Calculated properties

An ordered monolayer of the carboxylic acid C7H6O2 (R-COOH → RCOO* + ½ H2, R = phenyl) on bare Ir(111) (4.49 molecules per nm², 2 per cell) was studied in r2SCAN+rVV10 on rev-vdW-DF2 geometries (remark: this kind of calculation missed its lab check; such changes were mostly too negative), where its change in work function on coating equals -2.35 eV.
Within rev-vdW-DF2, an ordered monolayer of the carboxylic acid C11H5F17O2 (R-COOH → RCOO* + ½ H2, R = 1H,1H,2H,2H-perfluorodecyl) on bare Ni(111) (3.21 molecules per nm², 1 per cell) (remark: this kind of calculation missed its lab check; such changes were mostly too negative) is found to have a change in work function on coating of 0.53 eV.
Within optB88-vdW on rev-vdW-DF2 geometries, an ordered monolayer of the alcohol C8H18O (R-OH → RO* + H*, R = octyl, H* on a surface anion) on clean rutile GeO2(110) (coverage 4.2 molecules nm⁻², 3 per surface cell) (remark: this kind of calculation missed its lab check; sensitive to the slab's thickness; such changes were mostly too negative; protons moved, so the layer isn't quite the equation's product) is found to have a change in work function on coating (the step in the vacuum level, with no band bending) of -2.31 eV.
Within r2SCAN+rVV10 on rev-vdW-DF2 geometries, an ordered monolayer of the silanetriol C11H26O3Si (O-H* + R-Si(OH)3 → O-Si(OH)2R* + H2O, R = undecyl) on 4H-SiC(0001), with one OH on each top Si atom (4.07 molecules per nm², 1 per cell) (remark: this kind of calculation missed its lab check; on the hexagonally stacked one of this polytype's two terraces; such changes were mostly too negative; the silanes aren't cross-linked; the uncoated slab has two close forms, which differ in work function) is found to have a change in work function on coating (the step in the vacuum level, with no band bending) of 0.77 eV.
An ordered monolayer of the carboxylic acid C11H5F17O2 (R-COOH → RCOO* + H*, R = 1H,1H,2H,2H-perfluorodecyl, H* on a surface anion) on bare monoclinic ZrO2(001) substrate (coverage 1.86 molecules nm⁻², 1 per surface cell) was studied in BEEF-vdW on rev-vdW-DF2 geometries (remark: this kind of calculation missed its lab check; such changes were mostly too negative; the surface may rebuild to a lower form; includes a rearrangement of the surface), where its change in work function on coating (the step in the vacuum level, with no band bending) equals -0.44 eV.
Within r2SCAN+rVV10 on rev-vdW-DF2 geometries, an ordered monolayer of the carboxylic acid C13H26O2 (R-COOH → RCOO* + ½ H2, R = dodecyl) on bare Cu(110) (3.72 molecules per nm², 1 per cell) (remark: this kind of calculation missed its lab check; such changes were mostly too negative; a thicker slab binds a little more weakly) is found to have a change in work function on coating of -0.28 eV.
Within rev-vdW-DF2, an ordered monolayer of the alcohol C18H38O (R-OH → RO* + H*, R = octadecyl, H* on a surface anion) on bare rutile TiO2(110) (5.23 molecules per nm², 2 per cell) (remark: this kind of calculation missed its lab check; sensitive to the slab's thickness; such changes were mostly too negative; not every molecule is bonded to the surface; protons moved, so the layer isn't quite the equation's product) is found to have a change in work function on coating (the step in the vacuum level, with no band bending) of -1.64 eV.
Within optB88-vdW on rev-vdW-DF2 geometries, an ordered monolayer of the phosphonic acid C11H23O3P (R-PO(OH)2 → RPO3H* + ½ H2, R = undec-10-enyl) on bare W(110) (4.72 molecules per nm², 1 per cell) (remark: this kind of calculation missed its lab check; such changes were mostly too negative; noisy by about 0.05 eV) is found to have a change in work function on coating of -2.74 eV.
Within optB88-vdW on rev-vdW-DF2 geometries, an ordered monolayer of the amine C8H19N (R-NH2 → RNH2*, R = octyl) on clean Ag(111) (coverage 5.56 molecules nm⁻², 2 per surface cell) (remark: this kind of calculation missed its lab check; such changes were mostly too negative; noisy by about 0.05 eV; not every molecule is bonded to the surface) is found to have a change in work function on coating of -1.77 eV.
Within BEEF-vdW on rev-vdW-DF2 geometries, an ordered monolayer of the phosphonic acid C6H7O3P (R-PO(OH)2 → RPO3H* + H*, R = phenyl, H* on a surface anion) on unmodified MgO (100) surface (coverage 3.79 molecules nm⁻², 2 per surface cell) (remark: this kind of calculation missed its lab check; such changes were mostly too negative; protons moved, so the layer isn't quite the equation's product; the molecules pull a cation off the surface, and may etch it) is found to have a change in work function on coating (the step in the vacuum level, with no band bending) of -0.61 eV.
An ordered monolayer of the thiol C12H23F3S (R-SH → RS* + H*, R = 12,12,12-trifluorododecyl, H* on a surface anion) on unmodified AlN (10-10) surface (coverage 3.24 molecules nm⁻², 1 per surface cell) was studied in r2SCAN+rVV10 on rev-vdW-DF2 geometries (remark: this kind of calculation missed its lab check; such changes were mostly too negative), where its change in work function on coating (the step in the vacuum level, with no band bending) equals 0.02 eV.
An ordered monolayer of the phosphonic acid C4H11O3P (R-PO(OH)2 → RPO3H* + ½ H2, R = butyl) on clean Ti(0001) (coverage 3.37 molecules nm⁻², 1 per surface cell) was studied in BEEF-vdW on rev-vdW-DF2 geometries (remark: this kind of calculation missed its lab check; r2SCAN+rVV10's magnetism here may be an artefact; such changes were mostly too negative; a packing that reacted further is lower, so the layer may not last; without spin, though the layer may be magnetic), where its change in work function on coating equals -1.82 eV.
Within optB88-vdW on rev-vdW-DF2 geometries, an ordered monolayer of the phosphonic acid C11H23O3P (R-PO(OH)2 → RPO3H* + H*, R = undec-10-enyl, H* on a surface anion) on unmodified GaN (10-10) surface (coverage 2.43 molecules nm⁻², 2 per surface cell) (remark: this kind of calculation missed its lab check; such changes were mostly too negative; protons moved, so the layer isn't quite the equation's product) is found to have a change in work function on coating (the step in the vacuum level, with no band bending) of 0.95 eV.
An ordered monolayer of the thiol C6HF5S (R-SH → RS* + H*, R = pentafluorophenyl, H* on a surface anion) on bare monoclinic HfO2(001) substrate (coverage 2.53 molecules nm⁻², 2 per surface cell) was studied in rev-vdW-DF2 (remark: this kind of calculation missed its lab check; such changes were mostly too negative; the surface may rebuild to a lower form; includes a rearrangement of the surface), where its change in work function on coating (the step in the vacuum level, with no band bending) equals 0.56 eV.
An ordered monolayer of the amine C6H7N (R-NH2 → RNH2*, R = phenyl) on bare tetragonal SrTiO3(001), TiO2-ended (4.95 molecules per nm², 3 per cell) was studied in BEEF-vdW on rev-vdW-DF2 geometries (remark: this kind of calculation missed its lab check; such changes were mostly too negative; not every molecule is bonded to the surface), where its change in work function on coating (the step in the vacuum level, with no band bending) equals -1.47 eV.
An ordered monolayer of the carboxylic acid C13H10O2 (R-COOH → RCOO* + ½ H2, R = biphenyl-4-yl) on clean Pt(111) (coverage 5 molecules nm⁻², 2 per surface cell) was studied in BEEF-vdW on rev-vdW-DF2 geometries (remark: this kind of calculation missed its lab check; such changes were mostly too negative), where its change in work function on coating equals -2.26 eV.
Within optB88-vdW on rev-vdW-DF2 geometries, an ordered monolayer of the phosphonic acid C8H19O3P (R-PO(OH)2 → RPO3H* + ½ H2, R = octyl) on bare θ-TaN(0001), Ta termination (coverage 4.48 molecules nm⁻², 1 per surface cell) (remark: this kind of calculation missed its lab check; such changes were mostly too negative; noisy by about 0.05 eV) is found to have a change in work function on coating of -3.46 eV.
An ordered monolayer of the thiol C8H18S (R-SH → RS* + H*, R = octyl, H* on a surface anion) on clean β-Ga2O3(010) (coverage 2.91 molecules nm⁻², 2 per surface cell) was studied in optB88-vdW on rev-vdW-DF2 geometries (remark: this kind of calculation missed its lab check; such changes were mostly too negative), where its change in work function on coating (the step in the vacuum level, with no band bending) equals -1.10 eV.
An ordered monolayer of the aminosilane C15H36N2Si (O-H* + R-SiMe2(NMe2) → O-SiMe2R* + HNMe2, R = 11-aminoundecyl) on (0001) surface of β-Si3N4 with OH and NH coverages of 6.0 and 6.0 nm⁻² (coverage 2 molecules nm⁻², 1 per surface cell) was studied in r2SCAN+rVV10 on rev-vdW-DF2 geometries (remark: this kind of calculation missed its lab check; such changes were mostly too negative), where its change in work function on coating (the step in the vacuum level, with no band bending) equals -0.60 eV.
An ordered monolayer of the carboxylic acid C12H25NO2 (R-COOH → RCOO* + ½ H2, R = 11-aminoundecyl) on clean Co(0001) (coverage 5.44 molecules nm⁻², 2 per surface cell) was studied in BEEF-vdW on rev-vdW-DF2 geometries (remark: this kind of calculation missed its lab check; such changes were mostly too negative), where its change in work function on coating equals -2.12 eV.
Within rev-vdW-DF2, an ordered monolayer of the carboxylic acid C7H5F9O2 (R-COOH → RCOO* + H*, R = 1H,1H,2H,2H-perfluorohexyl, H* on a surface anion) on bare rutile SnO2(110) (2.33 molecules per nm², 1 per cell) (remark: this kind of calculation missed its lab check; sensitive to the slab's thickness; such changes were mostly too negative) is found to have a change in work function on coating (the step in the vacuum level, with no band bending) of -0.82 eV.
An ordered monolayer of the carboxylic acid C12H22O2 (R-COOH → RCOO* + H*, R = undec-10-enyl, H* on a surface anion) on uncovered (10-10) surface of hexagonal wurtzite-type ZnO (coverage 4.47 molecules nm⁻², 3 per surface cell) was studied in BEEF-vdW on rev-vdW-DF2 geometries (remark: this kind of calculation missed its lab check; such changes were mostly too negative), where its change in work function on coating (the step in the vacuum level, with no band bending) equals -0.18 eV.
Within BEEF-vdW on rev-vdW-DF2 geometries, an ordered monolayer of the phosphonic acid C11H25O4P (R-PO(OH)2 → RPO3H* + ½ H2, R = 11-hydroxyundecyl) on bare RuAl(110) (3.99 molecules per nm², 1 per cell) (remark: this kind of calculation missed its lab check; r2SCAN+rVV10's magnetism here may be an artefact; such changes were mostly too negative) is found to have a change in work function on coating of -0.71 eV.
An ordered monolayer of the alcohol C4H10O (R-OH → RO* + ½ H2, R = butyl) on bare TiN(100) (3.74 molecules per nm², 1 per cell) was studied in r2SCAN+rVV10 on rev-vdW-DF2 geometries (remark: this kind of calculation missed its lab check; such changes were mostly too negative), where its change in work function on coating equals 0.18 eV.